Formula  Symmetry  Theory  Remark  Result
HfZr2TiO8  Amm2  PBE  -  ΔE_f -3.23 eV atom⁻¹
In3Li  No. 221  r2SCAN  -  polycrystalline shear modulus in the Voigt-Reuss-Hill approximation 12.61 GPa; polycrystalline Young's modulus (Hill) 34.23 GPa; elastic constant C11 63.23 GPa; elastic constant C12 28.44 GPa; elastic constant C44 10.14 GPa; isotropic Poisson ratio (VRH) 0.357
TaNbN2  Pm  PET-OMAD-S (machine-learned potential)  without LO-TO splitting  highest optical phonon frequency at Γ 573 1/cm
WNbTa2C4  No. 187  PBEsol  -  atomic volume 11.1 Å^3/atom